cubic Y2O3 (Ia-3), W on Y's site, on the 8a site with 6 O neighbours at a mean 2.28 Å, with the pure elements as reservoirs by HSE06 (remark: a hybrid suits this metal reservoir poorly; not checked against measurements) => midgap formation energy 4.95 eV, stable charge state q at midgap E_F 2 e, E_f(q = +3, E_F = E_VBM) -3.44 eV, E_f(q = +2, E_F = E_VBM) -0.71 eV, E_f(q = +1, E_F = E_VBM) 2.83 eV, E_f(q = 0, E_F = E_VBM) 6.91 eV
4H-SiC, Mg dopant on a C site (Mg_{C}), Wyckoff 2a site with 4 Si neighbours, mean distance 1.89 Å, chemical potentials set to the elemental phases by rev-vdW-DF2 with HSE06 band edges (remark: not checked against measurements) => midgap formation energy 8.45 eV, stable charge state q at midgap E_F 2 e